Computed values

crystal, case, method, remark, energy relative to the polar form [meV per 5-atom cell]
an α-In2Se3-type monolayer of In2Se2Te (Se-In-Te-In-Se from the bottom), "in a form that is polar, but stacked as AbBaC, on the polar form's lattice", r2SCAN+rVV10, not checked against measurements, 2.47
monolayer Al2SSe2 in the α-In2Se3 structure with atomic sequence S–Al–Se–Al–Se from bottom to top, "ref. polar phase with the 4-coordinated metal on the bottom, reversed-polarization state, fully relaxed lattice", DFT (PBEsol), not checked against measurements, 54.51
monolayer Ga2SeTe2 in the α-In2Se3 structure with atomic sequence Se–Ga–Te–Ga–Te from bottom to top, "polar AbBaC arrangement at its own equilibrium lattice, where the polar form has its tetrahedrally coordinated metal below", r2SCAN+rVV10, "not checked against measurements; rough, as the gap is nearly or fully closed; the gap closes away from the polar form, so it's sensitive to the k-mesh; the polar form is unstable", 1.30
monolayer In2S3 in the α-In2Se3 structure, "in a form with sixfold metals and the middle anion off-centre, on the polar form's lattice", r2SCAN meta-GGA, not checked against measurements, 19.28